## unsupported (001) nanosheet comprising 2 cationic layers of orthorhombic Pbcn-Hf0.5Zr0.5O2, indexed on a 5.0 × 5.7 × 5.2 Å cell, Hf and Zr in alternate planes, bare
r²SCAN+rVV10 results
remark: not checked against measurements; the film left that phase as it relaxed, and what it became depends on the search
out-of-plane distance between metal-ion layers 1 and 2, numbered from each free surface and averaged over the two: 2.747 Å

## a free-standing (110) film of 10 cation layers cut from monoclinic (P21/c) HfO2, bare
r²SCAN+rVV10 results
remark: not checked against measurements
out-of-plane distance between metal-ion layers 1 and 2, numbered from each free surface and averaged over the two: 1.259 Å
out-of-plane distance between metal-ion layers 2 and 3, numbered from each free surface and averaged over the two: 2.250 Å
out-of-plane distance between metal-ion layers 3 and 4, numbered from each free surface and averaged over the two: 1.436 Å
out-of-plane distance between metal-ion layers 4 and 5, numbered from each free surface and averaged over the two: 2.138 Å
out-of-plane distance between metal-ion layers 5 and 6, numbered from each free surface and averaged over the two: 1.477 Å

## t-ZrO2 (001) slab in vacuum (P42/nmc, 2 cation layers), indexed on a 3.6 × 3.6 × 5.2 Å cell, bare
r²SCAN+rVV10 results
remark: not checked against measurements
out-of-plane distance between metal-ion layers 1 and 2, numbered from each free surface and averaged over the two: 2.672 Å